First-principles data

PBEsol on HSE06 geometries predicts that the F–Mn complex (FN–MnGa) in GaN (gallium nitride) (charge +2, spin 2, about Cs symmetry, nucleus: Ga with 4 N at 1.93 to 1.98 Å, 3.13 Å from the atom with the most spin, mean of 2 alike) (remark: the isotropic part lacks core polarization) has an isotropic hyperfine parameter a(⁶⁹Ga) of 10.3 MHz and a b(⁶⁹Ga) (axial hf term, A∥ = a + 2b) of 0.72 MHz.